DFT results

r2SCAN+rVV10 predicts that tetragonal Sb3 Se1 Th2 [P4mm] has a shear modulus of 43 GPa and a Young's modulus of 110 GPa.
r2SCAN+rVV10 predicts that rhombohedral Bi6 O12 W1 [R-3] has a shear modulus of 28 GPa and a Young's modulus of 75 GPa.
r2SCAN+rVV10 predicts that trigonal magnesium thioaluminate (MgAl2S4) [P-3m1] has a shear modulus of 24 GPa and a Young's modulus of 62 GPa.
r²SCAN gives Zn2AsN3 [Cmc21] a shear modulus of 88 GPa and a Young's modulus of 226 GPa.
r2SCAN+U gives perovskite GdTiO3 a shear modulus of 76 GPa and a Young's modulus of 200 GPa.
r²SCAN predicts that orthorhombic Bi3 Sr2 [Pnna] has a shear modulus of 17 GPa and a Young's modulus of 44 GPa.
r²SCAN predicts that tetragonal Mo3 Ta2 [I4/mmm] has a shear modulus of 101 GPa and a Young's modulus of 267 GPa.
r2SCAN+rVV10 predicts that Pr2CoSn4 [Amm2] has a shear modulus of 41 GPa and a Young's modulus of 103 GPa.
r²SCAN gives PbFCl-type zirconium oxysulfide a shear modulus of 93 GPa and a Young's modulus of 238 GPa.
r²SCAN predicts that monoclinic Bi1 K1 P2 S6 [P21] has a shear modulus of 9 GPa and a Young's modulus of 23 GPa.
r²SCAN predicts that rhombohedral Mo1 O12 Sc6 [R-3] has a shear modulus of 80 GPa and a Young's modulus of 209 GPa.
r2SCAN+rVV10 predicts that SrZr(PO4)2 [P-1] has a shear modulus of 49 GPa and a Young's modulus of 121 GPa.